First-principles data

Ca3RuInP4 in Cmc21 by PET-MAD, harmonic, on a structure that the potential relaxed and DFT didn't => lowest Γ-point optical phonon frequency from a machine-learned potential (negative if imaginary) 34 cm^-1, maximum phonon frequency at Γ from a machine-learned interatomic potential (no NAC) 427 cm^-1, lowest phonon frequency at cell-doubling wavevectors from a machine-learning potential (negative if imaginary) 17 cm^-1, most negative phonon frequency (MLIP, 0 if no imaginary modes) 0 cm^-1, MLIP maximum phonon frequency 427 cm^-1, average phonon frequency from a machine-learning interatomic potential 201 cm^-1
Mn$_2$OF$_2$ in C2/c, monoclinic by r2SCAN+U => atomic volume 12.6 Å³ per atom
MnGeBO$_5$ in Cmme, orthorhombic by r2SCAN+U => maximum magnetic moment on an individual atom 3.42 Bohr magnetons, saturation magnetic polarisation J$_s$ 0.00 T, energy by which FM order is favored over the best competing order -33 meV per magnetic atom
Cs$_2$KMgInSn$_3$ in P2$_1$2$_1$2$_1$, orthorhombic by DFT (r2SCAN) => net magnetization 0.00 μ_B/atom
Sr$_2$Ge in Fm$\bar{3}$m, cubic by DFT (r2SCAN) => ΔE$_f$ -0.64 eV atom⁻¹
YIn$_4$N$_5$ in Pnma, orthorhombic by DFT (r2SCAN) => computed energy gap 0.34 eV
Cu$_2$ZnMn(AsO$_4$)$_2$ in Pmma, orthorhombic by r2SCAN+U => ΔE$_f$ -1.41 eV atom⁻¹
Sc$_2$InN$_3$ in P4/nmm, tetragonal by DFT (r2SCAN) => net magnetization 0.00 μ_B/atom
Ca3Be2Si3 in Cmcm by DFT-PBEsol => density 2.36 g/cm3, electronic DOS g(E$_F$) 0.44 per eV per atom
Ti$_3$Co$_3$GaGe$_2$ in P$\bar{6}$2m, hexagonal by DFT (r2SCAN) => atomic volume 13.8 Å³ per atom
NiTiSiO5 in P-1 by r2SCAN+U => density 4.26 g/cm3, formation energy with respect to competing phases 38 meV/atom
SbBr in P2$_1$/m, monoclinic, (101) surface plane by r2SCAN+rVV10 => surface energy γ 0.17 J m-2
ThCr2Si2-type BaCo$_2$As$_2$ by DFT (r2SCAN) => net magnetization 0.00 μ_B/atom
ReMnGe$_2$ in P6$_3$/mmc, hexagonal by DFT (r2SCAN) (remark: the magnetic order is undecided) => maximum magnetic moment on an individual atom 3.13 Bohr magnetons, saturation magnetic polarisation J$_s$ 0.57 T, absolute DOS spin polarization at E$_F$ 34 %, energy by which FM order is favored over the best competing order 4 meV per magnetic atom
GeV$_2$O$_7$ in C2/c, monoclinic by DFT (r2SCAN) => atomic volume 9.8 Å³ per atom
Li2Lu3HfTa2O11N in P1 by DFT (r2SCAN) => modulus of rigidity (G) 70 GPa, Young's modulus E 182 GPa
Mn(SO$_4$)F in C2/c, monoclinic by r2SCAN+U => density 2.52 g/cm3
Cr$_6$Co$_3$NiSi$_2$C$_2$ in R$\bar{3}$m, rhombohedral by DFT (r2SCAN) => modulus of rigidity (G) 144 GPa, Young's modulus E 357 GPa
trirutile-type NiSb$_2$O$_6$ by r2SCAN+U => bulk modulus B 202 GPa
Ca$_2$Mg$_2$Cd$_2$NiO$_7$ in R$\bar{3}$m, rhombohedral by DFT (r2SCAN) => density 5.39 g/cm3, formation energy with respect to competing phases 96 meV/atom, crystal binding energy relative to isolated atoms 4.66 eV atom⁻¹
Sr$_4$Ca$_4$Ti$_3$Ge$_5$O$_{24}$ in P1, triclinic, (01$\bar{1}$) surface plane by DFT (r2SCAN) => surface energy γ 1.36 J m-2
Au2ScRuO6 in P1 by DFT (r2SCAN) => ΔE$_f$ -1.36 eV atom⁻¹
NaFe$_4$N$_4$ in I4/m, tetragonal by DFT (r2SCAN) => atomic volume 11.3 Å³ per atom
WOs$_9$ in P6$_3$/mmc, hexagonal by DFT (r2SCAN) => net magnetization 0.00 μ_B/atom
RbFeO$_2$ in Pna2$_1$, orthorhombic, (100) surface plane by r2SCAN+U => surface energy γ 0.88 J m-2
Sr$_2$CuNiCoFeN$_4$ in P2, monoclinic by DFT (r2SCAN) => density 5.64 g/cm3, formation energy with respect to competing phases 97 meV/atom, crystal binding energy relative to isolated atoms 4.42 eV atom⁻¹, electronic DOS g(E$_F$) 0.24 per eV per atom
Fe$_6$In$_7$GaO$_{21}$ in P6$_3$/m, hexagonal by r2SCAN+U => atomic volume 11.8 Å³ per atom
HgSnS in P2$_1$/m, monoclinic by r2SCAN+rVV10 => net magnetization 0.00 μ_B/atom
Mn$_2$Co$_4$B$_3$ in Pmma, orthorhombic by DFT (r2SCAN) => bulk modulus B 229 GPa
δ-FeAl$_3$Si$_2$ in Pbcn, orthorhombic by DFT (r2SCAN) => density 3.76 g/cm3, formation energy with respect to competing phases 16 meV/atom, crystal binding energy relative to isolated atoms 4.28 eV atom⁻¹, electronic DOS g(E$_F$) 0.29 per eV per atom
Mn$_2$Co$_3$Ge in R$\bar{3}$m, rhombohedral, (11$\bar{2}$0) surface plane by DFT (r2SCAN) => surface energy γ 1.88 J m-2
BaFeSbSe$_4$ in P2$_1$/c, monoclinic by DFT (r2SCAN) => net magnetization 0.00 μ_B/atom